compound; space group; case; functional; remark; result
In4Sb3N; P-43m; -; AM05; -; D(E) averaged from about 0.2 eV below to about 0.2 eV above EF 0.336 states/eV per atom
Ga3InN3As; P3m1; -; optB88-vdW; doubtful: the k-mesh, or the interpolation on it, may be too coarse; D(E) averaged from about 0.2 eV below to about 0.2 eV above EF 0.117 states/eV per atom
TaVS5; I4mm; at 8 GPa; GGA-PBE; -; D(E) averaged from about 0.2 eV below to about 0.2 eV above EF 0.449 states/eV per atom
WC; P6_3mc; in the unit cell of WN; GGA-PBEsol; doubtful; "D(E) averaged from about 0.2 eV below to about 0.2 eV above EF 0.229 states/eV per atom; average electron speed at the Fermi level 3.897 10⁵ m/s"
Ge; Ia-3; at 3 GPa; GGA-PBEsol; -; D(E) averaged from about 0.2 eV below to about 0.2 eV above EF 0.192 states/eV per atom
Co2Si; I4/mmm; in the unit cell of Pt2Si; RPBE; -; "D(E) averaged from about 0.2 eV below to about 0.2 eV above EF 1.902 states/eV per atom; average electron speed at the Fermi level 2.144 10⁵ m/s; spin polarization near the Fermi level -74.28 %; highest spin magnetic moment among all atomic sites 0.905 Bohr magnetons"
Zr2P3I3; Pm; -; LDA; -; D(E) averaged from about 0.2 eV below to about 0.2 eV above EF 0.210 states/eV per atom
Ni2GeSi; Pmm2; -; GGA-PBEsol; -; "D(E) averaged from about 0.2 eV below to about 0.2 eV above EF 0.321 states/eV per atom; average electron speed at the Fermi level 5.722 10⁵ m/s"
PbBiCa6N2; Fm-3m; -; LDA; -; "D(E) averaged from about 0.2 eV below to about 0.2 eV above EF 0.484 states/eV per atom; Voigt–Reuss–Hill shear modulus 46.55 GPa; VRH Young's modulus 110.8 GPa; elastic tensor component C11 118.4 GPa; elastic tensor component C12 30.13 GPa; elastic tensor component C44 48.21 GPa"
rock-salt GeC; Fm-3m; -3% biaxial strain in the (001) plane; r²SCAN; -; "D(E) averaged from about 0.2 eV below to about 0.2 eV above EF 0.368 states/eV per atom; average electron speed at the Fermi level 6.877 10⁵ m/s; energy relative to the unstrained structure 18.79 meV per atom; half-trace of the in-plane stress tensor (compression negative) -9.900 GPa"
MoSi4C5; P3m1; +1.5% [0001] uniaxial strain; GGA-PBEsol; -; "D(E) averaged from about 0.2 eV below to about 0.2 eV above EF 0.176 states/eV per atom; energy relative to the unstrained structure 3.680 meV per atom; axial stress under uniaxial loading (tensile positive) 6.972 GPa"
PtCoFe; C2/m; -; LDA; -; "D(E) averaged from about 0.2 eV below to about 0.2 eV above EF 1.102 states/eV per atom; spin polarization near the Fermi level -45.54 %; highest spin magnetic moment among all atomic sites 2.660 Bohr magnetons"